First-principles data

Compound	Space group	System	Theory	Remark	Result
diamond cubic Si	Fd-3m	Ge on Si's site next to interstitial Si, charge +2, atom: Si with 9 Si at 2.46 to 2.78 Å and 1 Ge at 2.80 Å, part of the defect	PBEsol ΔSCF on r²SCAN geometries	such values missed their lab check; one k-point can split like atoms by about 0.3 eV; the frozen core may make Si's shifts 10 to 20% too large	Si 2p core-electron binding energy shift (ΔCEBE) relative to the pristine lattice 1.74 eV
SiO$_2$/Si(001) (model 3)	-	Si atom (bonded to 1 N at 1.82 Å and 3 Si at 2.37 to 2.42 Å; bonded to the added N; 2.0 Å into the Si from the interface) at a Si dangling bond (backed by three Si, a centre of the Pb family) with N in place of the Si (charge 0; 1.1 Å into the Si from the interface) in a stack	r²SCAN ΔSCF on HSE06 geometries	atoms' shifts narrowly missed their lab check; one small model of the interface; the frozen core made Si's shifts 12% too large in test molecules	Si 2p core-level shift (CLS) referenced to the same atom in the defect-free cell 0.97 eV
SiO$_2$/4H-SiC structure with polar interfaces	-	Si atom (bonded to 4 C at 1.78 to 1.89 Å; 2.6 Å from the defect's centre; 3.6 Å into the 4H-SiC from the interface at the C face (000-1) of 4H-SiC) at interstitial C (charge 0; spin moment 2 μB; 6.1 Å into the 4H-SiC from the interface at the C face (000-1) of 4H-SiC) in a stack	r²SCAN ΔSCF on HSE06 geometries	atoms' shifts narrowly missed their lab check; one small model of the interface; the mean of any spin-split line; the frozen core made Si's shifts 12% too large in test molecules	Si 2p core-level shift relative to the mean binding energy inside defect-free 4H-SiC -0.35 eV